Computed values

optB88-vdW predicts that cubic copper silicide Cu$_3$Si in Pm$\bar{3}$m, No. 221 (at the lattice parameters of Cu$_3$Ge) has a density of electronic states g(E) within roughly 0.2 eV on either side of the Fermi level of 0.332 states/eV per atom and a mean Fermi velocity ⟨v$_F$⟩ of 9.380 10⁵ m/s. PBEsol gives V4AuGa in Cmmm an average volume per atom of 14.0 A^3/atom.